cubic HfCa6O8 (space group #225), substitutional N on the O site, Wyckoff position 24e at (0.22, 0, 0) by hybrid DFT (HSE06) => (3+/2+) defect level above the top of the valence band 0.94 eV, (3+/2+) defect level below the bottom of the conduction band 4.91 eV, (2+/+) defect level above the top of the valence band 1.07 eV, (2+/+) defect level below the bottom of the conduction band 4.77 eV, (+/0) defect level above the top of the valence band 1.42 eV, (+/0) defect level below the bottom of the conduction band 4.43 eV
wurtzite aluminum nitride, pair made of substitutional Ca on the Al site and substitutional Be on the Al site by DFT (r2SCAN) (remark: the host may rearrange around Be_Al–Ca_Al(+1)) => (+/0) defect level above the top of the valence band -0.06 eV